Calculated properties

nickel monosilicide [Pnma], interstitial sulfur (Sᵢ) diffusion, resting state: S_Ni + kicked-out Ni / r2SCAN+rVV10 on rescaled r2SCAN geometries (remark: not checked against measurements; the small cell strains the saddle, raising its energy; an unconverged hop may be higher; a lower path may have been missed) / diffusion barrier along [010] without ZPE correction: 1.46 eV / migration energy Em along [010] including r2SCAN ZPE: 1.44 eV